## clean Ru(0001) surface, Ru atom (bonded to 7 C, and to 2 Ru of the surface) of intact adsorbed tricarbonyl(1,3-cyclohexadiene)ruthenium, at a coverage of 0.99/nm²
r2SCAN+rVV10 results
remark: at best metastable, as a reacted form is lower
minimum bond distance r_min(Ru–C): 1.95 Å
length of the longest ruthenium–carbon bond: 2.25 Å
shortest bond length Ru-Ru (to the surface): 2.76 Å
longest bond length Ru-Ru (to the surface): 2.77 Å
perpendicular height above the outermost heavy atom of the adsorbate-free substrate: 2.4 Å

## Mo(110)-(2×1) with 0.5 ML of O in threefold hollow sites, Ru atom (in C6H8Ru; bonded to 4 C, and to O and 3 Mo of the surface) of reacted (benzene)(1,3-cyclohexadiene)ruthenium (split into C6H8Ru (on Mo and O) and C6H6 (with no bond to the surface)), at a coverage of 0.89/nm²
r2SCAN+rVV10 results
remark: other products may be lower
minimum bond distance r_min(Ru–C): 2.17 Å
length of the longest ruthenium–carbon bond: 2.22 Å
bond length between adsorbate Ru and surface O: 2.13 Å
min. Ru-Mo bond length (to surface): 2.46 Å
longest Ru–Mo(surf) bond length: 2.96 Å
perpendicular height above the outermost heavy atom of the adsorbate-free substrate: 0.8 Å